{"compound": "trigonal CdGeTeO6", "space_group": "P312", "method": "GGA-PBEsol", "remark": "without LO-TO splitting", "ω_max(Γ) [1/cm]": 684}
{"compound": "Hf2MnB2", "space_group": "P4/mbm", "method": "r²SCAN", "remark": "without LO-TO splitting", "ω_max(Γ) [1/cm]": 707}